Calculated properties

Compound	Space group	Case	Theory	Calculated band gap Eg [eV]	experiment
W7Mo	P-4m2	-	DFT-r2SCAN	0.0	-
Ba2HfZrO6	P4/mmm	at 1.5 GPa	PBE0@PBE	5.9	-
zinc blende BeSe	-	-2.4% strain applied along the [111] axis	DFT-HSE06	3.3	unstrained BeSe (adamantine, F-43m): band gap = 4.3 eV (300 K)
AuCl	-	two-dimensional structure, biaxial in-plane strain ε = -0.5%	PBE+D3	2.1	-
Cu2Li2S4Ti	I-42m, #121	-	DFT-HSE06	2.6	-
AlInN4Sc2	Pmm2, #25	(001) in-plane biaxial strain of -1.6%	DFT-PBE	1.2	-
GaN6Sc5	P-6m2, #187	-1.5% strain applied along the [0001] axis	DFT-HSE06	2.1	-
elpasolite Cs2LiLaBr6	Fm-3m	-	DFT (LDA)	4.0	-